Computed values

According to SOGGA, AsCa2Rh3 (R-3m, no. 166) has an average DOS within approximately ±0.4 eV of the Fermi level of 0.556 states/eV per atom. According to HISS, Co3FeSc4 (I4/mmm, no. 139) has an average DOS within approximately ±0.2 eV of the Fermi level of 0.271 states/eV per atom. According to r²SCAN, an Ag atom occupying a Mo lattice site (AgMo) in MoNTa (P4/nmm, no. 129) (25% Ag doping) has an a of 3.034 Å, a cell parameter along the c axis of 8.160 Å, a mean separation between the doped site and its nearest neighbour (NN) of 2.490 Å and a relative variation of the volume per atom of 1.514 %. At the SG4 level, a Cd atom occupying an In lattice site (CdIn) (6-fold site) in In4LaPd (P21/m, no. 11) (1 in every 16 substituted) shows an average DOS within approximately ±0.4 eV of the Fermi level of 0.372 states/eV per atom. According to LDA, the AgMg4Y (0 0 1) surface (Pmma, no. 51) (film 15.3 angstroms in thickness) has an E_vac − E_F of 2.92 eV. According to GGA-PBEsol, BiCa2O7Sb (Imma, no. 74) (remark: doubtful) has a directionally averaged hole effective mass (harmonic mean) of 1.825 mₑ. At the GGA-PBEsol level, In substituting for Ti in TiSnS2Se2 (Imm2) (1 in 6) shows an average DOS within approximately ±0.4 eV of the Fermi level of 0.310 states/eV per atom. According to MS0, the Hg2MgTe5Zn2 (11-20) surface (R3m, no. 160) (film 8.9 angstroms in thickness) (remark: doubtful: it includes the strain energy of another functional's geometry) has a surface energy γ of 0.22 J/m2. At the r²SCAN level, a neutral Zn-site vacancy (VZn) in CaInZn (P31m, no. 157) (27 atoms per supercell) shows an average DOS within approximately ±0.4 eV of the Fermi level of 0.494 states/eV per atom. According to PET-MAD-S 1.6 (machine-learned potential), the (10-10) surface of Ti6AuAs2 (P-62m) (18.2 Å film) has a surface energy γ of 1.90 J/m2. According to vdW-DF3-opt2, P substituting for S (site 4 of 4) in Pb2SnS2Se (Pm) (1 in 8) has an energy of substitution of 1.68 eV. At the r2SCAN+D3(BJ)-ATM level, the CuGaO4Sn2 (1 0 0) surface (C2/m, no. 12) (film 5.6 angstroms in thickness) shows a calculated minimum direct band gap of 2.397 eV. According to r²SCAN, a Zr atom occupying a Ta lattice site (ZrTa) in trirutile O6Ta2Zn (1 in every 8 substituted) has an a of 4.753 Å, a cell parameter along the c axis of 9.248 Å, a doped-site bond distance d_avg, averaged over the 6 nearest neighbours of 2.084 Å and a relative variation of the volume per atom of 1.235 %. According to vdW-DF2, YPd2Sb (P63/mmc) has a calculated bandgap of 0.00 eV. At the GGA-PBEsol level, Re substituting for Zn (site 2 of 2) in 4H-ZnS (P63mc) (1 in 16) shows a total magnetization of the cell of 0.933 μ_B and a largest atomic spin magnetic moment of 0.369 μ_B. According to LDA, a neutral Ga-site vacancy (VGa) in GaPtRh2Sc4 (R-3m, no. 166) (32 atoms per supercell) has an average DOS within approximately ±0.4 eV of the Fermi level of 0.596 states/eV per atom. At the rMS-RPBEl level, Mg12PdIn3 (P4/mmm) shows an average DOS within approximately ±0.4 eV of the Fermi level of 0.404 states/eV per atom. At the r²SCAN level, Mg2RhCoSb2 (Ibam) shows a net magnetization of 0.20 μB per atom. At the GGA-PBEsol level, a neutral Zn vacancy (site 2 of 6) in Zn2SSe (Cm) (24-atom cell) shows a mean outward relaxation of the nearest neighbours around the defect of -0.167 Å and a maximum host-atom displacement of 0.211 Å. At the SevenNet-l3i5 (machine-learned potential) level, the PtZn2Zr (1 1 0) surface (F-43m, no. 216) (film 4.5 angstroms in thickness) shows a surface energy γ of 0.85 J/m2. According to HISS, the As2Cd (0 0 1) surface (P41212, no. 92) (film 20.6 angstroms in thickness) (remark: doubtful: it includes the strain energy of another functional's geometry) has a surface energy γ of 0.36 J/m2. According to HSE, the GaInTi4 (1 0 0) surface (C2/m, no. 12) (film 13.5 angstroms in thickness) has an average DOS within approximately ±0.2 eV of the Fermi level of 0.641 states/eV per atom. At the r²SCAN level, TiW2AlC2 (P63/mmc) shows an average DOS within approximately ±0.4 eV of the Fermi level of 0.416 states/eV per atom. At the GGA-PBEsol level, InNZr2 (P63/mmc, no. 194) shows an average DOS within approximately ±0.4 eV of the Fermi level of 0.406 states/eV per atom.